Computed values

Calculations on the (11-20) face of GaInBAs3 in No. 156 (3.9 Å film) with r2SCAN yield an ionization potential of 5.55 eV. With LDA, we obtain for a nanosheet of ZnPbSe2 in No. 160 (1 layer) an ionization potential of 6.08 eV. With r2SCAN+D4, we obtain for a nanosheet of Sb2SeTe2 in No. 160 (2 layers) (remark: doubtful) an ionization potential of 5.35 eV. Calculations on the (001) face of AlAs in No. 205 (7.0 Å film) with PBEsol yield an ionization potential of 5.60 eV. When AlAs (F-43m) is measured, the ionisation energy is 6 eV.